Simulation summary

According to HSE06@PBE, a sheet of ZrPtS2Se2 (-0.75% biaxial strain in its plane) (remark: doubtful) has a valence band maximum below the vacuum level of 5.8 eV.
At the HSE06@PBE level, a two-dimensional crystal of WTe2 (uniaxial strain εyy = -1.6%, y in-plane and ⊥ shortest lattice vector) (remark: doubtful: the step to a band edge, which was taken from another method's bands, may not hold here) shows a valence band maximum below the vacuum level of 4.8 eV.
According to HSE03, a two-dimensional crystal of Sn3HfS7Se (lattice parameters set to TiSn3S7Se values) has a valence band maximum below the vacuum level of 7.0 eV.
At the HSE06 level, a sheet of Sc2BiSbSe4Te2 (+2% biaxial strain in its plane) (remark: doubtful) shows a valence band maximum below the vacuum level of 5.0 eV.
According to PBE+SOC, a two-dimensional crystal of AsSbSTe2 has a valence band maximum below the vacuum level of 4.9 eV.
According to r2SCAN, a two-dimensional crystal of HfSe2 has a valence band maximum below the vacuum level of 5.9 eV.
At the PBEsol level, a two-dimensional crystal of HgSbSeS2 (under an in-plane biaxial strain of +3.2%) shows a valence band maximum below the vacuum level of 6.0 eV.
At the HSE03 level, a sheet of SnGeSb4Se8 shows a valence band maximum below the vacuum level of 5.3 eV.